First-principles data

Task: estimate the r²SCAN result for Mg14NiZn in P-6m2.
Answer: resistivity times mean free path along worst axis 15.1 ×10⁻¹⁶ Ω m²

Task: estimate the r²SCAN result for CaIn₅Pd in P4/mmm, no. 123.
Answer: resistivity times mean free path along worst axis 18.2 ×10⁻¹⁶ Ω m²

Task: estimate the r²SCAN result for AuMnZn in P6̄2m, no. 189.
Answer: resistivity times mean free path along worst axis 16.2 ×10⁻¹⁶ Ω m² and spin polarisation of current 51 %

Q: What does r²SCAN give for CuIrSi₂Y in I4̄m2, no. 119?
A: The resistivity times mean free path along worst axis is 16.6 ×10⁻¹⁶ Ω m².

Task: estimate the r²SCAN result for Nb6NiAl2 in P-62m.
Answer: resistivity times mean free path along worst axis 30.8 ×10⁻¹⁶ Ω m²

Q: What does r²SCAN give for LaRu₃Si₂ in P6/mmm, no. 191?
A: The resistivity times mean free path along worst axis is 51.6 ×10⁻¹⁶ Ω m².

Task: estimate the r²SCAN result for HfZrBi in Pnma.
Answer: resistivity times mean free path along worst axis 32.2 ×10⁻¹⁶ Ω m²

Task: estimate the r²SCAN result for IrNi₄Ti₅ in P4/mmm, no. 123.
Answer: resistivity times mean free path along worst axis 89.1 ×10⁻¹⁶ Ω m²

Q: What does r²SCAN give for Ca₃Ge₄In₂ in C2/m, no. 12?
A: The resistivity times mean free path along worst axis is 380 ×10⁻¹⁶ Ω m².

Q: What does r²SCAN give for As₄Ba₂Cu₃ in Ibam, no. 72?
A: The resistivity times mean free path along worst axis is 45.3 ×10⁻¹⁶ Ω m².

Task: estimate the r²SCAN result for TaCrGa in Imma.
Answer: resistivity times mean free path along worst axis 44.1 ×10⁻¹⁶ Ω m²

Q: What does r²SCAN give for Ga₁₂PdY₂ in P4/nbm, no. 125?
A: The resistivity times mean free path along worst axis is 49.7 ×10⁻¹⁶ Ω m².

Task: estimate the r²SCAN result for Nb₃TiV in P2₁/m, no. 11.
Answer: resistivity times mean free path along worst axis 15.5 ×10⁻¹⁶ Ω m²

Task: estimate the r2SCAN+rVV10 result for MnPt₃Te₈ in R3̄m, no. 166.
Answer: resistivity times mean free path along worst axis 40.4 ×10⁻¹⁶ Ω m² and spin polarisation of current 23 %

Q: What does r²SCAN give for HfNiSi₃ in Cmmm, no. 65?
A: The resistivity times mean free path along worst axis is 51.6 ×10⁻¹⁶ Ω m².

Task: estimate the r²SCAN result for BaAu2In3 in C2/m.
Answer: resistivity times mean free path along worst axis 45.7 ×10⁻¹⁶ Ω m²